DFT results

Crystal & Space group & Functional & Calculated band gap [eV] & measured \\
\hline
GdBi$_{11}$O$_{12}$(CO$_{3}$)(SO$_{3}$)$_{5}$ & P1 & r2SCAN meta-GGA & 3.04 & - \\
Lu$_{7}$YInAl$_{7}$O$_{24}$ & P$\bar{1}$ & PBE0 & 7.73 & - \\
zirconium monosilicide (ZrSi) & Cmmm & r2SCAN meta-GGA & 0.00 & ZrSi (B27, Pnma): band gap = 0 eV (metallic, no gap) \\
Ag$_{2}$Hg$_{2}$PdF$_{18}$ & P$\bar{3}$ & HSEsol & 3.00 & - \\
SrIr$_{2}$P$_{2}$ & Pnma & HSE06 hybrid DFT & 0.00 & - \\
Gd6CmO12 & R-3 & HSE06 hybrid DFT & 1.59 & - \\
Rb$_{9}$Sc$_{8}$O$_{16}$ & Pmm2 & r2SCAN+rVV10 & 0.00 & - \\
Ba$_{3}$CuScZrO$_{7}$ & P4/nmm & HSE06 hybrid DFT & 3.66 & - \\